DFT results

[r2SCAN] orthorhombic InY₄Te₃ in Cmmm, No. 65, (010)-oriented surface: adsorption energy of whole H2 in r2SCAN = -0.20 eV
[r2SCAN] Sr3Hg2Tl in Cmmm: volume = 32 Å³/atom
[r²SCAN+U] CrSbO4 in Cmmm: calculated band gap = 1.6 eV
[r²SCAN+rVV10] SrCa3Hf4O12 in Pm, (010) surface (remark: from the mean of two faces 1.8 eV apart): semilocal electron affinity = 0.50 eV, semilocal ionisation energy = 5.47 eV
[r2SCAN] AlFe₂B₂ MAB phase, (061)-oriented surface: surface energy = 2.4 J/m2
[r²SCAN+rVV10] rhombohedral ReNb₁₅In₁₆O₄₈ in R3, No. 146 (remark: the magnetic order is undecided): net magnetic moment = 0.0 μB/atom
[r2SCAN] tetragonal Ga₈FeEr₂ in P4/mmm, No. 123 (remark: 4f moments left out): net magnetic moment = 0.0 μB/atom
[r²SCAN+rVV10] tetragonal Ni₂LuGe₂ in I4/mmm, No. 139, (104)-oriented surface, no spin: surface energy = 1.6 J/m2
[G0W0 from r²SCAN] LN-type zinc metatitanate: electrons' onset of fast impact ionisation by G0W0 = 7.6 eV, lifetime of electrons 15 eV above the conduction bottom by G0W0 = 0.89 fs, calculated band gap by G0W0, as the ionisation rates use it = 4.88 eV; vs experiment: ZnTiO3 (R-3): band gap 3.06 eV
[r2SCAN] cubic TlHo₃N in Pm-3m, No. 221: density = 11.00 g/cm³, energy above competing phases = -78 meV/atom, states at Fermi level = 0.36 per eV per atom
[evGW0 from r²SCAN] xenotime yttrium(III) phosphate: least direct gap by evGW0 = 9.64 eV; vs experiment: band gap 8.1 eV
[r2SCAN] Zr3S in P42/n: bulk modulus = 126 GPa